First-principles data

crystal; symmetry; case; method; result; measured
ZnBa₃Se₄; No. 167; -; AM05; mean electron mass 0.76 electron masses; -
NiPt; Pmma; at 9 GPa; PBEsol; net moment 0.5 μB per atom; NiPt (disordered, Fm-3m) at ambient pressure: saturation moment per atom 0.25 μB (disordered, vibrating sample magnetometer)